1. H4GeNCl3 (space group R3): HSE06+D3 (remark: without LO-TO splitting) highest-frequency Γ mode without LO–TO splitting 3458 cm-1
2. Sr2Ir2InSi (space group P4mm): DFT-PBEsol mean atomic volume 23.6 Å³/atom
3. ordered CdSe0.2Te0.8 (space group R3m): PET-OMat-S (machine-learned potential) (remark: without LO-TO splitting) highest-frequency Γ mode without LO–TO splitting 172 cm-1
4. InBPSb (space group P21/m): DFT-PBEsol (remark: without LO-TO splitting) highest-frequency Γ mode without LO–TO splitting 837 cm-1
5. Mo2Ru2CN (space group Imm2): PET-OMAD-S (machine-learned potential) G_VRH 107.6 GPa, E_VRH 287.2 GPa, Poisson's ratio (Hill) 0.335, longitudinal sound velocity v_l (polycrystalline) 6.593 km/s, polycrystalline shear wave velocity 3.287 km/s, Debye temperature from elastic constants 484.0 K
6. W-Ni compound WNi2 (space group P6/mmm): HISS theoretical VBM–CBM gap 0.00 eV
7. CsRb2InI6 (cesium rubidium indium iodide) (space group R3), constrained to the CsRb2YI6 lattice: r2SCAN+D3(BJ) average high-frequency dielectric constant 2.979, long-wavelength index of refraction (isotropic average) 1.726
8. ordered AgInTe0.5Se1.5 (space group C2): PET-OMAD-S+D3(BJ) (machine-learned potential) bulk modulus K 53 GPa
9. Co4N (space group Pm-3m), -1% uniaxial strain along [111]: DFT-PBEsol magnetization M 1.23 Bohr magnetons per atom
10. CsK3AuCl3 (cesium potassium gold chloride) (space group Pm-3m), -3% (111) biaxial strain: DFT-r2SCAN (remark: without LO-TO splitting) highest-frequency Γ mode without LO–TO splitting 170 cm-1
11. RbNaS (space group P4/nmm), +1% uniaxial strain along [001], other dimensions held: DFT-PBEsol theoretical E_g^dir 2.379 eV
12. chalcopyrite copper aluminum disulfide, under uniaxial strain of +3% in the [001] direction: PBEsol+D3(BJ)+U theoretical E_g^dir 2.600 eV [measured: unstrained CuAlS2 (chalcopyrite, I-42d): band gap = 3.5 eV (direct)]